| crystal | case | method | remark | energy difference ΔE relative to the bulk tetragonal rutile (P42/mnm) phase [meV per cation] | excess energy of the underlying bulk polymorph over bulk rutile (P42/mnm) [meV per cation] |
|---|---|---|---|---|---|
| freestanding (210)-oriented brookite (Pbca) TiO2 film 2 cation layers thick | indexed on a 9.2 × 5.4 × 5.1 Å cell, bare | PBEsol on r²SCAN+rVV10 geometries | not checked against measurements; these methods wrongly put other TiO2 phases below rutile | 346.2 | -41.9 |